Computed values

r2SCAN meta-GGA gives La2 Mg1 Pd2 (P4/mbm) a 5d-projected local density of states at the Fermi level per eV per lanthanum atom of 1.03, a 4f-projected local density of states at the Fermi level per eV per lanthanum atom of 0.099 and a 4d-projected local density of states at the Fermi level per eV per palladium atom of 0.095.